Computed values

Q: What does r²SCAN give for MgRh [Pm-3m] (on the lattice of MgAg) (remark: doubtful)?
A: The electronic DOS in a window of about ±0.2 eV centered on the Fermi energy is 0.650 states/eV per atom.

Q: What does SCAN give for Cu1 Ga1 In1 O4 [R3m, #160] (ε_[0001] = +2%, uniaxial)?
A: The electronic DOS in a window of about ±0.2 eV centered on the Fermi energy is 0.128 states/eV per atom, the spin polarization near the Fermi level is -93.83 % and the largest single-site spin moment (m_max) is 0.716 Bohr magnetons.

Q: What does LDA give for Hg1 Pb4 Se5 [I4/mmm, #139] (remark: doubtful)?
A: The electronic DOS in a window of about ±0.2 eV centered on the Fermi energy is 0.048 states/eV per atom.

Q: What does GGA-PBE give for stannite Cu2MnSnSe4 [I-42m] (+5.4% shear strain between [001] and [100])?
A: The electronic DOS in a window of about ±0.2 eV centered on the Fermi energy is 0.201 states/eV per atom, the spin polarization near the Fermi level is 7.01 % and the largest single-site spin moment (m_max) is 4.569 Bohr magnetons.

Task: estimate the GGA-PBE result for Pt1 Si2 Zr1 [Pmc2₁, #26].
Answer: electronic DOS in a window of about ±0.2 eV centered on the Fermi energy 0.514 states/eV per atom

Q: What does r²SCAN give for Al1 Ga3 N3 Sb1 [Pmm2, #25]?
A: The electronic DOS in a window of about ±0.2 eV centered on the Fermi energy is 0.163 states/eV per atom.

Q: What does GGA-PBE give for In5Bi [R-3m]?
A: The electronic DOS in a window of about ±0.2 eV centered on the Fermi energy is 0.320 states/eV per atom.

Q: What does GGA-PBEsol give for WSiC2 [P3m1]?
A: The electronic DOS in a window of about ±0.2 eV centered on the Fermi energy is 0.334 states/eV per atom, the Hill-averaged shear modulus GH is 93.84 GPa, the Young's modulus (Voigt–Reuss–Hill average) is 249.1 GPa, the elastic modulus C11 is 401.3 GPa, the elastic modulus C12 is 132.1 GPa and the elastic modulus C13 is 149.2 GPa.

Task: estimate the r²SCAN result for Mo1 Ta1 W2 [F-43m, #216].
Answer: electronic DOS in a window of about ±0.2 eV centered on the Fermi energy 0.411 states/eV per atom and mean magnitude of the group velocity on the Fermi surface 7.583 10⁵ m/s

Task: estimate the rSCAN result for cobalt(II) selenide (CoSe) [P6₃/mmc, #194].
Answer: electronic DOS in a window of about ±0.2 eV centered on the Fermi energy 0.800 states/eV per atom and mean magnitude of the group velocity on the Fermi surface 3.446 10⁵ m/s

Task: estimate the GGA-PBE result for In1 Ru2 Ti1 [P4/mmm, #123].
Answer: electronic DOS in a window of about ±0.2 eV centered on the Fermi energy 0.716 states/eV per atom and mean magnitude of the group velocity on the Fermi surface 3.099 10⁵ m/s

Task: estimate the GGA-PBE result for nickel monoaluminide (NiAl) [P4/nmm, #129].
Answer: electronic DOS in a window of about ±0.2 eV centered on the Fermi energy 0.580 states/eV per atom and mean magnitude of the group velocity on the Fermi surface 4.951 10⁵ m/s